alpha-quartz silicon(IV) oxide, Li<sub>i</sub> defect, charge +1, atom: O with 2 Si at 1.65 Å and 1 Li at 1.98 Å, 2.0 Å from the defect | PBEsol ΔSCF on r2SCAN geometries (remark: such values missed their lab check) | O 1s core-level shift relative to the perfect crystal: 1.46 eV
amorphous InGaZnO4 of low density (5.53 g/cm³), O atom (neighbours Zn at 1.91 Å (which has 4 O), Zn at 2.04 Å (4 O), In at 2.18 Å (6 O), In at 2.25 Å (5 O)), defect-free, quenched sample 1 | r2SCAN ΔSCF (remark: not checked against measurements; a learned potential made the glass) | ΔBE(O 1s) relative to the O mean in the defect-free film: -0.33 eV
pristine Pd(111), O atom (in ClMoO2; bonded to Mo, and to Pd of the surface) of the adsorbed product of the step MoO2Cl2 → MoO2Cl* + Cl*, areal coverage of 0.95 per square nanometer | PBEsol ΔSCF on r2SCAN+rVV10 geometries (remark: not checked against measurements; the product may have lower forms) | O 1s binding energy shift relative to O bonded to Mo in gas-phase MoO<sub>2</sub>Cl<sub>2</sub> (work function of the adsorbate-free surface added): -3.18 eV
a-In–Ga–Zn–O with cation ratio In:Ga:Zn = 2:3:1, O atom (neighbours Ga at 1.95 Å (which has 5 O), Zn at 1.99 Å (4 O), In at 2.13 Å (6 O); 3.48 Å from the defect) at an O vacancy (charge 0; the missing O was bonded to 1 In and 2 Ga; nearest metals In at 1.4 Å, Ga at 2.0 Å, Ga at 2.5 Å, Zn at 3.5 Å and Ga at 3.5 Å) | LAK ΔSCF on r2SCAN geometries (remark: not checked against measurements; a learned potential made the glass) | ΔBE(O 1s) relative to the O mean in the defect-free film: -0.14 eV
amorphous In-Ga-Zn oxide (In:Ga:Zn = 2:1:2), O atom (neighbours In at 2.11 Å (which has 6 O), In at 2.11 Å (6 O), In at 2.14 Å (5 O); 3.44 Å from the defect) at interstitial H (charge -1; as H on metal; nearest metals In at 1.9 Å, In at 2.0 Å, Zn at 3.1 Å, Zn at 3.2 Å and In at 3.3 Å) | HSE06 ΔSCF on r2SCAN geometries (remark: not checked against measurements; a learned potential made the glass; the structure isn't a minimum in HSE06; usually not the lowest form at this charge; without the cell's charged background, about 0.2 eV higher per unit of positive charge) | ΔBE(O 1s) relative to the O mean in the defect-free film: -0.67 eV
Ir(111), with a quarter layer of O in fcc hollows (2×2), O atom (in C3H5O; bonded to C, and to Ir of the surface) of reacted EtCOOH (split into C3H5O (on Ir and O) and OH (on Ir)), coverage 0.98 per nm² | RPBE ΔSCF on r2SCAN+rVV10 geometries (remark: not checked against measurements; other products may be lower) | core-level O 1s binding-energy shift (relative to O bonded to C in gaseous EtCOOH, after adding the adsorbate-free surface's work function): -1.35 eV
a-In–Ga–Zn–O with cation ratio In:Ga:Zn = 3:1:1, O atom (neighbours In at 2.01 Å (which has 5 O), In at 2.07 Å (5 O), In at 2.08 Å (6 O); 2.83 Å from the defect) at an O vacancy (charge 0; the missing O was bonded to 3 In; nearest metals In at 1.7 Å, In at 1.8 Å, In at 2.2 Å, In at 3.2 Å and Ga at 3.6 Å) | HSE06 ΔSCF on r2SCAN geometries (remark: not checked against measurements; a learned potential made the glass) | ΔBE(O 1s) relative to the O mean in the defect-free film: -0.44 eV
Al<sub>2</sub>O<sub>3</sub> layer on the (0001) surface of GaN, O atom (bonded to 3 Al at 1.71 to 1.93 Å; 3.0 Å from the defect's centre; 2.9 Å into the amorphous Al2O3 from the interface at the N face (000-1) of GaN) at interstitial H (charge -1; 5.0 Å into the amorphous Al2O3 from the interface at the N face (000-1) of GaN) in a stack | HSE06 ΔSCF (remark: atoms' shifts narrowly missed their lab check; one small model of the interface; the glass has partly ordered) | O 1s core-level shift relative to the same atom in the defect-free structure: -0.29 eV
a-In–Ga–Zn–O with cation ratio In:Ga:Zn = 4:1:1, O atom (neighbours In at 2.16 Å (which has 6 O), In at 2.17 Å (6 O), In at 2.25 Å (5 O), In at 2.45 Å (6 O)), quenched sample no. 3, free of defects | HSE06 ΔSCF on r2SCAN geometries (remark: not checked against measurements; a learned potential made the glass) | ΔBE(O 1s) relative to the O mean in the defect-free film: -0.17 eV
a-In–Ga–Zn–O with cation ratio In:Ga:Zn = 2:2:1, O atom (of a hydroxyl; neighbours Ga at 1.86 Å (which has 4 O), Ga at 1.92 Å (6 O); H at 0.996 Å; 1.0 Å from the defect) at interstitial H (charge +1; as a hydroxyl; nearest metals Ga at 2.3 Å, Ga at 2.4 Å, Ga at 2.6 Å, Zn at 2.7 Å and In at 2.7 Å) | HSE06 ΔSCF on r2SCAN geometries (remark: a learned potential made the glass; without the cell's charged background, about 0.2 eV higher per unit of positive charge) | ΔBE(O 1s) relative to the O mean in the defect-free film: 1.74 eV
bare CoSi<sub>2</sub>(111) slab whose topmost trilayer is Si–Co–Si, O atom (bonded to O, and to Si and Co of the surface; one of 2 alike) of intact adsorbed O3, areal coverage of 0.91 per square nanometer | RPBE ΔSCF on r2SCAN+rVV10 geometries (remark: not checked against measurements; at best metastable, as a reacted form is lower) | change in O 1s binding energy from that of O bonded to O in O<sub>3</sub> vapour, after adding the surface's pre-adsorption work function: -4.76 eV
bare RuAl (110) substrate, O atom (in CO; bonded to C) of reacted Cr(CO)6 (split into C5CrO5 (on Al and Ru) and CO (on Al and Ru)), areal coverage of 1.00 per square nanometer | r2SCAN ΔSCF on r2SCAN+rVV10 geometries (remark: not checked against measurements; other products may be lower) | O 1s binding energy shift relative to O bonded to C in gas-phase Cr(CO)<sub>6</sub> (work function of the adsorbate-free surface added): -4.45 eV | O 1s initial-state shift vs. C-bound O in Cr(CO)<sub>6</sub>(g), adsorbate-free surface work function added: -1.33 eV | O 1s final-state shift (screening part only) vs. C-bonded O in Cr(CO)<sub>6</sub>(g), after adding the adsorbate-free surface work function: -3.12 eV
non-crystalline In-Zn oxide of metal composition In:Zn = 5:1, O atom (of a hydroxyl; neighbours In at 2.10 Å (which has 4 O), In at 2.29 Å (6 O), In at 2.38 Å (6 O); H at 1.002 Å; 1.0 Å from the defect) at interstitial H (charge +1; as a hydroxyl; nearest metals In at 2.5 Å, In at 2.7 Å, In at 2.8 Å, In at 2.8 Å and In at 2.9 Å) | r2SCAN ΔSCF (remark: a learned potential made the glass; without the cell's charged background, about 0.2 eV higher per unit of positive charge) | ΔBE(O 1s) relative to the O mean in the defect-free film: 1.56 eV
bare TiN (100) substrate, O atom (bonded to H and C; donating an H bond to N) of intact adsorbed EtCOOH, areal coverage of 0.86 per square nanometer | PBEsol ΔSCF on r2SCAN+rVV10 geometries (remark: not checked against measurements; at best metastable, as a reacted form is lower; the hole is probably overscreened in this small cell) | core-level O 1s binding-energy shift (relative to O bonded to H and C in gaseous EtCOOH, after adding the adsorbate-free surface's work function): -3.44 eV
anatase (titanium(IV) oxide), F<sub>O</sub>–H<sub>i</sub> complex, charge +2, atom: O with 1 H at 0.98 Å and 3 Ti at 2.08 to 2.19 Å, 1.0 Å from the defect | r2SCAN ΔSCF (remark: such values missed their lab check) | O 1s core-level shift relative to the perfect crystal: 1.89 eV | initial-state O 1s binding-energy shift with respect to the pristine crystal: 0.91 eV | final-state relaxation contribution to the O 1s BE shift from the perfect-lattice value: 0.98 eV
SiO2 on Si(001) under 1.5% biaxial tension, O atom (bonded to 2 Si at 1.63 Å with an angle of 151°; 6.0 Å from the defect's centre; 5.0 Å into the amorphous SiO2 from the interface) at interstitial H (charge +1; 4.7 Å into the amorphous SiO2 from the interface) in a stack | PBEsol ΔSCF on HSE06 geometries (remark: atoms' shifts narrowly missed their lab check; one small model of the interface) | O 1s core-level shift relative to the same atom in the defect-free structure: 0.42 eV | initial-state part of the defect-induced O 1s BE shift (same atom, with vs. without the defect): 0.41 eV | final-state contribution to the O 1s core-level shift relative to the same atom without the defect: 0.01 eV
non-crystalline Ga-Zn oxide of metal composition Ga:Zn = 1:1, O atom (neighbours Ga at 1.94 Å (which has 4 O), Zn at 2.05 Å (4 O), Zn at 2.09 Å (5 O), Zn at 2.10 Å (5 O)), quenched sample no. 1, free of defects | r2SCAN ΔSCF (remark: not checked against measurements; a learned potential made the glass) | ΔBE(O 1s) relative to the O mean in the defect-free film: -0.12 eV
m-phase HfO<sub>2</sub>(010) film between TiN(001) contacts with 3.7 added oxygen atoms per square nanometer, O atom (bonded to 1 Ti at 1.70 Å and 1 Mg at 1.96 Å with an angle of 127°; bonded to the added Mg; 2.0 Å into the monoclinic HfO2(010) from the electrode's outer plane) at Mg on Hf's site (3.2 Å into the monoclinic HfO2(010) from the electrode's outer plane) in a stack | PBEsol ΔSCF on r2SCAN geometries (remark: atoms' shifts narrowly missed their lab check; one small model of the interface) | O 1s core-level shift relative to the same atom in the defect-free structure: -0.51 eV | initial-state part of the defect-induced O 1s BE shift (same atom, with vs. without the defect): -0.47 eV | final-state contribution to the O 1s core-level shift relative to the same atom without the defect: -0.04 eV
a-In–Ga–Zn–O with cation ratio In:Ga:Zn = 4:2:3, O atom (neighbours In at 2.14 Å (which has 4 O), In at 2.17 Å (6 O), In at 2.37 Å (6 O), In at 2.38 Å (7 O); 2.74 Å from the defect) at an O vacancy holding one H (charge +1; as H on metal; the missing O was bonded to 2 In and 2 Zn; nearest metals Zn at 1.8 Å, Zn at 1.9 Å, In at 2.0 Å, In at 2.6 Å and In at 3.7 Å) | r2SCAN ΔSCF (remark: not checked against measurements; a learned potential made the glass; without the cell's charged background, about 0.2 eV higher per unit of positive charge) | ΔBE(O 1s) relative to the O mean in the defect-free film: -0.18 eV
pristine Mo(110), O atom (bonded to C, and to 3 Mo of the surface) of intact adsorbed EtCOOH, areal coverage of 0.89 per square nanometer | r2SCAN ΔSCF on r2SCAN+rVV10 geometries (remark: not checked against measurements) | core-level O 1s binding-energy shift (relative to O bonded to C in gaseous EtCOOH, after adding the adsorbate-free surface's work function): -1.66 eV | initial-state part of the O 1s shift (relative to O bonded to C in gaseous EtCOOH, after adding the adsorbate-free surface's work function): 2.51 eV | final-state (screening) part of the O 1s shift (relative to O bonded to C in gaseous EtCOOH, after adding the adsorbate-free surface's work function): -4.17 eV
a-Al<sub>2</sub>O<sub>3</sub> on a-InGa<sub>3</sub>Zn<sub>2</sub>O<sub>8</sub>, O atom (bonded to 2 Ga at 1.84 to 1.88 Å and 1 Zn at 1.98 Å; 3.9 Å into the amorphous InGa3Zn2O8 from the interface) in a stack | r2SCAN ΔSCF on HSE06 geometries (remark: atoms' shifts narrowly missed their lab check; one small model of the interface) | O 1s binding energy shift relative to the average inside the amorphous InGa<sub>3</sub>Zn<sub>2</sub>O<sub>8</sub>: 0.06 eV
amorphous SiO2 on amorphous InGaZnO4 (model 2), O atom (bonded to 1 Ga at 1.89 Å, 2 Zn at 1.91 to 2.20 Å and 1 In at 2.09 Å; 2.9 Å into the amorphous InGaZnO4 from the interface) in a stack | PBEsol ΔSCF on HSE06 geometries (remark: atoms' shifts narrowly missed their lab check; one small model of the interface) | O 1s binding energy shift relative to the average inside the amorphous InGaZnO<sub>4</sub>: 0.04 eV | ΔE<sub>B</sub>(O 1s, initial state) relative to the amorphous InGaZnO<sub>4</sub> interior mean: -0.02 eV | screening contribution to the O 1s binding energy shift relative to the average in the amorphous InGaZnO<sub>4</sub> interior: 0.06 eV
a-In–Ga–Zn–O with cation ratio In:Ga:Zn = 5:1:6, O atom (of a hydroxyl; neighbours In at 2.23 Å (which has 6 O), Zn at 2.29 Å (4 O), In at 2.34 Å (6 O); H at 0.981 Å; 0.98 Å from the defect) at interstitial H (charge -1; as a hydroxyl; nearest metals In at 2.6 Å, In at 2.7 Å, In at 2.7 Å, Zn at 2.8 Å and Ga at 2.9 Å) | HSE06 ΔSCF on r2SCAN geometries (remark: a learned potential made the glass; metals trap two of the electrons, and in HSE06 such forms are almost never as stable as charge +1; includes a lasting rearrangement of the glass; without the cell's charged background, about 0.2 eV higher per unit of positive charge) | ΔBE(O 1s) relative to the O mean in the defect-free film: 1.25 eV
wurtzite zinc monoxide (P6<sub>3</sub>mc), Ag<sub>Zn</sub>–S<sub>O</sub> complex, charge +3, atom: O with 1 S at 1.62 Å and 1 Zn at 2.14 Å, 1.6 Å from the defect | HSE06 ΔSCF on r2SCAN geometries (remark: such values missed their lab check) | O 1s core-level shift relative to the perfect crystal: 3.14 eV